First-principles data

CsRbBr2F4 in R-3m by DD-r2SCANH → calculated bandgap energy 7.36 eV